Simulation summary

Crystal; System; Method; Remark; ¹⁷O C_Q [MHz]
amorphous InGaZnO4 (cooled at 270 K/ps); O atom (bonded to 1 In and 2 Ga at 1.89 to 2.14 Å), defect-free, quenched sample 6; LAK on r2SCAN geometries; "such values missed their lab check; a learned potential made the glass"; 4.95